Calculated properties

Task: estimate the HSE06+D3(BJ) result for Zr3SeTe5 in P3m1 (remark: without LO-TO splitting).
Answer: highest phonon wavenumber at q = 0 (without LO–TO splitting) 254 cm⁻¹

Task: estimate the DFT-PBEsol result for ordered Pt2Pd2Mg0.5Cd0.5 in C2/m (remark: doubtful: it relaxed to a cell whose proportions differ from the given one's by over 8%).
Answer: polycrystalline transverse sound velocity 2.137 km/s and Debye temperature ΘD from the average sound velocity 288.8 K

Task: estimate the rVV10 result for ZnGa2GeO6 in P-3m1.
Answer: formation energy per atom -1.7 eV/atom

Q: What does SevenNet-l3i5 (machine-learned potential) give for Sc3GaO in Pmmm?
A: The cell volume per atom is 17 Å^3/atom.

Q: What does DFT (r2SCAN) give for NiAu2Cu in Pmmm?
A: The N(E) within ~0.2 eV of EF is 0.483 states/eV per atom and the average Fermi velocity is 5.593 10⁵ m/s.

Q: What does r2SCAN+D3(BJ) give for RbBeCl3 in Cmc21 (+2.4% uniaxial strain along [001])?
A: The cell volume per atom is 26 Å^3/atom.

Q: What does SevenNet-l3i5 (machine-learned potential) give for YLu3Zn2In2 in I4mm (remark: doubtful: it relaxed to a cell whose proportions differ from the given one's by over 8%)?
A: The polycrystalline transverse sound velocity is 1.349 km/s and the Debye temperature ΘD from the average sound velocity is 157.7 K.

Q: What does DFT-PBEsol give for Ba2IrZnO6 in Fm-3m ((001)-plane biaxial strain: +2%) (remark: not the ground state)?
A: The cell volume per atom is 13 Å^3/atom.

Task: estimate the DFT (r2SCAN) result for Ba2Y2O5 in C2/m (uniaxial strain ε = -4.5% along [100]).
Answer: a 11.79 Å, cell length b 4.374 Å, cell parameter along the c axis 7.041 Å, crystal density 5.765 g cm⁻³, mean nearest-neighbour distance 2.335 Å and minimum distance from Ba to its nearest neighbors 2.607 Å

Task: estimate the HSE12 result for TiSn3Te3S5 in Pm.
Answer: calculated band gap 0.0 eV

Task: estimate the DD-RSH-CAM result for ordered TlCd0.5Zn0.5F3 in Fm-3m.
Answer: calculated band gap 6.7 eV

Q: What does PBEsol+DMFT give for MgMn2Hg2Te5 in Imm2 (remark: not the ground state)?
A: The maximum dynamically screened moment of a d shell in the paramagnetic state is 4.829 μ_B and the largest instantaneous d-shell moment m_inst is 4.847 μ_B.